crystal; symmetry; system; functional; remark; result
Al3Hf; I4/mmm; free-standing 1.41 nm thick (112) film, D022 structure, 6 atomic layers, 300 K, current along [11-1]; PBEsol on rescaled r2SCAN geometries; not checked against measurements; "conductance per unit width in the ballistic limit 6.71 G₀/nm; area-specific ballistic conductance G_bal/A 0.369 ×10¹⁵ S/m²; specific ballistic conductance (G/A) divided by its bulk value 0.761; conductivity normalised by its bulk value at the same constant τ 0.440"
Ti; P63/mmc; free-standing 1.11 nm thick (10-11) film, 10 atomic layers, both faces Ti-terminated and cut 0.37 Å above the next layer, 300 K, current along [11-2-3]; r2SCAN; "not checked against measurements; magnetic here, unlike the bulk, perhaps spuriously; functionals differ widely on its moments"; "ballistic electrical conductance per unit width with a rigid -0.2 eV shift of the Fermi level 4.80 G₀/nm; ballistic electrical conductance per unit width with a rigid -0.1 eV shift of the Fermi level 3.68 G₀/nm; ballistic electrical conductance per unit width with a rigid +0.1 eV shift of the Fermi level 3.82 G₀/nm; ballistic electrical conductance per unit width with a rigid +0.2 eV shift of the Fermi level 4.09 G₀/nm"
Pt; Fm-3m; free-standing 0.68 nm thick (111) film, 3 atomic layers, with 7.5 O atoms/nm² adsorbed in an ordered layer on the top face, 300 K, current along [10-1]; PBEsol + non-self-consistent spin-orbit coupling; not checked against measurements; "conductance per unit width in the ballistic limit 8.29 G₀/nm; area-specific ballistic conductance G_bal/A 0.947 ×10¹⁵ S/m²; specific ballistic conductance (G/A) divided by its bulk value 0.537; conductivity normalised by its bulk value at the same constant τ 0.360; G_bal/G_bal,clean along the same crystal direction 0.592"
Ni (nickel); Fm-3m; freestanding 1.84-nm-thick (110)-oriented thin film, 15-layer slab at 300 K, current in the [001] direction; RPBE on rescaled PBEsol geometries; not checked against measurements; "ballistic electrical conductance per unit width with a rigid -0.2 eV shift of the Fermi level 24.6 G₀/nm; ballistic electrical conductance per unit width with a rigid -0.1 eV shift of the Fermi level 27.7 G₀/nm; ballistic electrical conductance per unit width with a rigid +0.1 eV shift of the Fermi level 33.5 G₀/nm; ballistic electrical conductance per unit width with a rigid +0.2 eV shift of the Fermi level 28.5 G₀/nm"
CoSi; P213; free-standing 0.62 nm thick (110) film, 12 atomic layers, both faces Si-terminated and cut 0.58 Å above the next Co/Si layer, with 3.7 O atoms/nm² adsorbed in an ordered layer on the top face, 300 K, current along [1-10]; PBEsol on rescaled r2SCAN geometries; "not checked against measurements; functionals differ widely on its moments"; "conductance per unit width in the ballistic limit 2.86 G₀/nm; area-specific ballistic conductance G_bal/A 0.357 ×10¹⁵ S/m²; specific ballistic conductance (G/A) divided by its bulk value 4.70; conductivity normalised by its bulk value at the same constant τ 4.17; majority-spin ballistic conductance fraction G_maj/(G_maj + G_min) 57 %; G_bal/G_bal,clean along the same crystal direction 0.907"
Mo2N (dimolybdenum nitride); I41/amd; freestanding 1.19-nm-thick (001)-oriented thin film, 18-layer slab, 300 K, transport along the lower-conductance in-plane ⟨100⟩ direction; RPBE on rescaled r2SCAN geometries; not checked against measurements; "conductance per unit width in the ballistic limit 6.26 G₀/nm; area-specific ballistic conductance G_bal/A 0.405 ×10¹⁵ S/m²; specific ballistic conductance (G/A) divided by its bulk value 0.439; conductivity normalised by its bulk value at the same constant τ 0.280"
RhSi (rhodium monosilicide); Pnma; freestanding 0.93-nm-thick (010)-oriented thin film, 6-layer slab at 300 K, current in the [001] direction; PBEsol + non-self-consistent spin-orbit coupling on rescaled r2SCAN geometries; not checked against measurements; "ballistic electrical conductance per unit width with a rigid -0.2 eV shift of the Fermi level 2.83 G₀/nm; ballistic electrical conductance per unit width with a rigid -0.1 eV shift of the Fermi level 2.20 G₀/nm; ballistic electrical conductance per unit width with a rigid +0.1 eV shift of the Fermi level 2.26 G₀/nm; ballistic electrical conductance per unit width with a rigid +0.2 eV shift of the Fermi level 2.58 G₀/nm"
PtAl2 (platinum dialuminide); Fm-3m; freestanding 0.49-nm-thick (100)-oriented thin film, conduction along [001] at 300 K, 3 layers of atoms, each face ending in aluminum; RPBE on rescaled r2SCAN geometries; not checked against measurements; "conductance per unit width in the ballistic limit 4.94 G₀/nm; area-specific ballistic conductance G_bal/A 0.768 ×10¹⁵ S/m²; specific ballistic conductance (G/A) divided by its bulk value 0.855; conductivity normalised by its bulk value at the same constant τ 0.824"
Ta2Si (ditantalum silicide); I4/mcm; freestanding 0.41-nm-thick (100)-oriented thin film, conduction along [001] at 300 K, 4 layers of atoms, each face ending in silicon; r2SCAN; not checked against measurements; "ballistic electrical conductance per unit width with a rigid -0.2 eV shift of the Fermi level 4.78 G₀/nm; ballistic electrical conductance per unit width with a rigid -0.1 eV shift of the Fermi level 4.62 G₀/nm; ballistic electrical conductance per unit width with a rigid +0.1 eV shift of the Fermi level 3.76 G₀/nm; ballistic electrical conductance per unit width with a rigid +0.2 eV shift of the Fermi level 3.84 G₀/nm"
Os (osmium); P63/mmc; freestanding 0.65-nm-thick (0001)-oriented thin film, 3 atomic planes, ordered array of 7.7 F adatoms per nm² on the upper surface, at 300 K, current flow in the [11-20] direction; r2SCAN; not checked against measurements; "ballistic electrical conductance per unit width with a rigid -0.2 eV shift of the Fermi level 8.29 G₀/nm; ballistic electrical conductance per unit width with a rigid -0.1 eV shift of the Fermi level 8.03 G₀/nm; ballistic electrical conductance per unit width with a rigid +0.1 eV shift of the Fermi level 9.02 G₀/nm; ballistic electrical conductance per unit width with a rigid +0.2 eV shift of the Fermi level 9.31 G₀/nm"
Ag (elemental silver); Fm-3m; freestanding 0.71-nm-thick (111)-oriented thin film, 3 atomic planes, ordered array of 6.9 O adatoms per nm² on the upper surface, at 300 K, current flow in the [1-21] direction; r2SCAN; "not checked against measurements; magnetic here, unlike the bulk, perhaps spuriously"; "conductance per unit width in the ballistic limit 5.39 G₀/nm; area-specific ballistic conductance G_bal/A 0.587 ×10¹⁵ S/m²; specific ballistic conductance (G/A) divided by its bulk value 0.676; conductivity normalised by its bulk value at the same constant τ 0.398; majority-spin ballistic conductance fraction G_maj/(G_maj + G_min) 56 %; G_bal/G_bal,clean along the same crystal direction 0.644"
TiAl (titanium monoaluminide); P4/mmm; freestanding 1.39-nm-thick (111)-oriented thin film, orientations relative to the four-atom cell axes, thickness of 6 atomic planes, conduction along [1-10] at 300 K; r2SCAN; "not checked against measurements; a lower magnetic state may have been missed; magnetic here, unlike the bulk, perhaps spuriously"; "conductance per unit width in the ballistic limit 8.30 G₀/nm; area-specific ballistic conductance G_bal/A 0.464 ×10¹⁵ S/m²; specific ballistic conductance (G/A) divided by its bulk value 0.551; conductivity normalised by its bulk value at the same constant τ 0.431; majority-spin ballistic conductance fraction G_maj/(G_maj + G_min) 43 %"
Ni2Si (dinickel silicide); Pnma; freestanding 1.23-nm-thick (100)-oriented thin film, 30 atomic planes, both surfaces truncated at the Ni plane 0.63 Å above the next Ni plane, current in the [010] direction at 300 K; r2SCAN; not checked against measurements; "ballistic electrical conductance per unit width with a rigid -0.2 eV shift of the Fermi level 10.6 G₀/nm; ballistic electrical conductance per unit width with a rigid -0.1 eV shift of the Fermi level 9.38 G₀/nm; ballistic electrical conductance per unit width with a rigid +0.1 eV shift of the Fermi level 6.99 G₀/nm; ballistic electrical conductance per unit width with a rigid +0.2 eV shift of the Fermi level 5.95 G₀/nm"
HfSi2 (hafnium disilicide); Cmcm; freestanding 0.97-nm-thick (010)-oriented thin film, 6-atomic-layer slab, both surfaces Si-terminated, unrelaxed spacing of 2.10 Å to the subsurface Hf layer, T = 300 K, transport along [100]; RPBE on rescaled r2SCAN geometries; not checked against measurements; "conductance per unit width in the ballistic limit 10.8 G₀/nm; area-specific ballistic conductance G_bal/A 0.849 ×10¹⁵ S/m²; specific ballistic conductance (G/A) divided by its bulk value 2.24; conductivity normalised by its bulk value at the same constant τ 1.66"
NbP (niobium monophosphide); I41md; freestanding 1.84-nm-thick (100)-oriented thin film, 11-layer slab at 300 K, current in the [010] direction; PBEsol on rescaled r2SCAN geometries; "not checked against measurements; functionals differ widely on its moments; very sensitive to the Fermi level"; "ballistic electrical conductance per unit width with a rigid -0.2 eV shift of the Fermi level 8.00 G₀/nm; ballistic electrical conductance per unit width with a rigid -0.1 eV shift of the Fermi level 6.72 G₀/nm; ballistic electrical conductance per unit width with a rigid +0.1 eV shift of the Fermi level 4.90 G₀/nm; ballistic electrical conductance per unit width with a rigid +0.2 eV shift of the Fermi level 4.99 G₀/nm"
ZrN (zirconium mononitride); Fm-3m; freestanding 1.78-nm-thick (110)-oriented thin film, 11-layer slab at 300 K, current in the [001] direction; RPBE on rescaled r2SCAN geometries; not checked against measurements; "ballistic electrical conductance per unit width with a rigid -0.2 eV shift of the Fermi level 17.6 G₀/nm; ballistic electrical conductance per unit width with a rigid -0.1 eV shift of the Fermi level 18.5 G₀/nm; ballistic electrical conductance per unit width with a rigid +0.1 eV shift of the Fermi level 20.2 G₀/nm; ballistic electrical conductance per unit width with a rigid +0.2 eV shift of the Fermi level 20.9 G₀/nm"
HfN (hafnium mononitride); Fm-3m; freestanding 0.39-nm-thick (111)-oriented thin film, conduction along [10-1] at 300 K, 3 layers of atoms, each face ending in hafnium; RPBE on rescaled r2SCAN geometries; not checked against measurements; "conductance per unit width in the ballistic limit 5.48 G₀/nm; area-specific ballistic conductance G_bal/A 1.08 ×10¹⁵ S/m²; specific ballistic conductance (G/A) divided by its bulk value 0.952; conductivity normalised by its bulk value at the same constant τ 0.475; majority-spin ballistic conductance fraction G_maj/(G_maj + G_min) 24 %"
Pt2Si (diplatinum silicide); I4/mmm; freestanding 2.96-nm-thick (101)-oriented thin film, 27-atomic-layer slab, both surfaces Pt-terminated, unrelaxed spacing of 0.82 Å to the subsurface Si layer, T = 300 K, transport along [1-1-1]; PBEsol on rescaled r2SCAN geometries; not checked against measurements; "conductance per unit width in the ballistic limit 18.0 G₀/nm; area-specific ballistic conductance G_bal/A 0.473 ×10¹⁵ S/m²; specific ballistic conductance (G/A) divided by its bulk value 0.582; conductivity normalised by its bulk value at the same constant τ 0.438"
W2N (ditungsten nitride); I41/amd; freestanding 1.13-nm-thick (101)-oriented thin film, [1-1-1] transport at 300 K, slab of 18 atomic layers with two tungsten-terminated surfaces, each cleaved 0.94 Å above the subsurface N/W layer; PBEsol on rescaled r2SCAN geometries; "not checked against measurements; functionals differ widely on its moments"; "ballistic electrical conductance per unit width with a rigid -0.2 eV shift of the Fermi level 5.87 G₀/nm; ballistic electrical conductance per unit width with a rigid -0.1 eV shift of the Fermi level 5.82 G₀/nm; ballistic electrical conductance per unit width with a rigid +0.1 eV shift of the Fermi level 6.16 G₀/nm; ballistic electrical conductance per unit width with a rigid +0.2 eV shift of the Fermi level 5.40 G₀/nm"
TaN (tantalum mononitride); Fm-3m; freestanding 0.64-nm-thick (111)-oriented thin film, conduction along [1-21] at 300 K, 5 layers of atoms, each face ending in tantalum; PBEsol on rescaled r2SCAN geometries; not checked against measurements; "ballistic electrical conductance per unit width with a rigid -0.2 eV shift of the Fermi level 5.17 G₀/nm; ballistic electrical conductance per unit width with a rigid -0.1 eV shift of the Fermi level 4.82 G₀/nm; ballistic electrical conductance per unit width with a rigid +0.1 eV shift of the Fermi level 7.16 G₀/nm; ballistic electrical conductance per unit width with a rigid +0.2 eV shift of the Fermi level 7.64 G₀/nm"
Sc-Al compound ScAl; Pm-3m; freestanding 0.72-nm-thick (110)-oriented thin film, 3-layer slab at 300 K, current in the [001] direction; PBEsol on rescaled r2SCAN geometries; not checked against measurements; "ballistic electrical conductance per unit width with a rigid -0.2 eV shift of the Fermi level 6.15 G₀/nm; ballistic electrical conductance per unit width with a rigid -0.1 eV shift of the Fermi level 6.47 G₀/nm; ballistic electrical conductance per unit width with a rigid +0.1 eV shift of the Fermi level 5.21 G₀/nm; ballistic electrical conductance per unit width with a rigid +0.2 eV shift of the Fermi level 4.70 G₀/nm"
WC (tungsten monocarbide); P-6m2; freestanding 1.28-nm-thick (0001)-oriented thin film, 9-atomic-layer slab, W termination on both surfaces, ordered H overlayer adsorbed on the upper one at a coverage of 6.8 atoms/nm², 300 K, current ∥ [1-100]; PBEsol on rescaled r2SCAN geometries; not checked against measurements; "ballistic electrical conductance per unit width with a rigid -0.2 eV shift of the Fermi level 6.96 G₀/nm; ballistic electrical conductance per unit width with a rigid -0.1 eV shift of the Fermi level 7.13 G₀/nm; ballistic electrical conductance per unit width with a rigid +0.1 eV shift of the Fermi level 7.20 G₀/nm; ballistic electrical conductance per unit width with a rigid +0.2 eV shift of the Fermi level 7.32 G₀/nm"
PdSi (palladium monosilicide); Pnma; freestanding 1.38-nm-thick (010)-oriented thin film, 8-layer slab at 300 K, current in the [100] direction; RPBE on rescaled r2SCAN geometries; not checked against measurements; "conductance per unit width in the ballistic limit 8.44 G₀/nm; area-specific ballistic conductance G_bal/A 0.469 ×10¹⁵ S/m²; specific ballistic conductance (G/A) divided by its bulk value 0.807; conductivity normalised by its bulk value at the same constant τ 0.507"
CuAl2 (copper dialuminide); I4/mcm; freestanding 3.11-nm-thick (110)-oriented thin film, atomic layers: 29, termination: Al on both faces, as-cut spacing to next Al layer: 1.35 Å, adsorbate: ordered F on top face, coverage: 4.9 atoms/nm², temperature: 300 K, transport direction: [001]; RPBE on rescaled r2SCAN geometries; not checked against measurements; "ballistic electrical conductance per unit width with a rigid -0.2 eV shift of the Fermi level 27.1 G₀/nm; ballistic electrical conductance per unit width with a rigid -0.1 eV shift of the Fermi level 27.8 G₀/nm; ballistic electrical conductance per unit width with a rigid +0.1 eV shift of the Fermi level 27.8 G₀/nm; ballistic electrical conductance per unit width with a rigid +0.2 eV shift of the Fermi level 26.2 G₀/nm"